Simulation summary

Task: estimate the PBEsol result for a random distribution of Ge on the Mo sublattice of Mo (space group #229) (N_defects/N_sites = 3.0/100).
Answer: RMS atomic displacement from lattice sites 0.02 angstrom and largest eigenvalue of the strain tensor relative to the volume-matched perfect crystal, in any cell, accurate to within 2 points 0.1 %

Task: estimate the PBEsol result for randomly placed Mo atoms on Al sites in Al (space group Fm-3m) (2.9 per 100 lattice sites).
Answer: RMS atomic displacement from lattice sites 0.06 angstrom and largest eigenvalue of the strain tensor relative to the volume-matched perfect crystal, in any cell, accurate to within 2 points 0.5 %

Task: estimate the PBEsol result for a random distribution of Lu on the Si sublattice of LuSi (space group #63) (6.2 defects per 100 lattice sites, i.e. 12% of the Si sublattice) (remark: many defects may have changed form on relaxing; a cell changed shape, which a film might not allow).
Answer: RMS atomic displacement from lattice sites 0.26 angstrom and largest eigenvalue of the strain tensor relative to the volume-matched perfect crystal, in any cell, accurate to within 2 points 3.2 %

Q: What does PBEsol give for a random distribution of Ir on the Ti sublattice of TiSi2 (space group #70) (11.9 defects per 100 lattice sites, i.e. 36% of the Ti sublattice) (remark: a cell changed shape, which a film might not allow)?
A: The RMS atomic displacement from lattice sites is 0.18 angstrom and the largest eigenvalue of the strain tensor relative to the volume-matched perfect crystal, in any cell, accurate to within 2 points is 4.1 %.

Task: estimate the PBEsol result for a random distribution of Sb on the Si sublattice of CoSi2 (space group #225) (2.9 defects per 100 lattice sites, i.e. 4% of the Si sublattice).
Answer: RMS atomic displacement from lattice sites 0.06 angstrom and largest eigenvalue of the strain tensor relative to the volume-matched perfect crystal, in any cell, accurate to within 2 points 0.4 %

Task: estimate the PBEsol result for a random distribution of Ga on the Al sublattice of AlNi (space group #221) (6.1 defects per 100 lattice sites, i.e. 12% of the Al sublattice).
Answer: RMS atomic displacement from lattice sites 0.01 angstrom and largest eigenvalue of the strain tensor relative to the volume-matched perfect crystal, in any cell, accurate to within 2 points 0.1 %

Task: estimate the PBEsol result for a random distribution of Cu on the Ni sublattice of NiSi (space group #62) (3.1 defects per 100 lattice sites, i.e. 6% of the Ni sublattice).
Answer: RMS atomic displacement from lattice sites 0.04 angstrom and largest eigenvalue of the strain tensor relative to the volume-matched perfect crystal, in any cell, accurate to within 2 points 2.3 %

Q: What does PBEsol give for a random distribution of Sb on the Al sublattice of ScAl3 (space group #221) (2.9 defects per 100 lattice sites, i.e. 4% of the Al sublattice)?
A: The RMS atomic displacement from lattice sites is 0.05 angstrom and the largest eigenvalue of the strain tensor relative to the volume-matched perfect crystal, in any cell, accurate to within 2 points is 0.2 %.